First-principles data

We ran PBEsol+DMFT on neutral antisite aluminum on the titanium sublattice (next to 6 Al, 4 Pd and 4 Ti) in rhombohedral Al<sub>2</sub>Pd<sub>2</sub>Ti<sub>3</sub> (R-3m) (periodic cell with 28 atoms) and found that its largest lasting moment of a d shell in the paramagnet is 0.689 μB and its largest instantaneous moment of a d shell is 1.750 μB.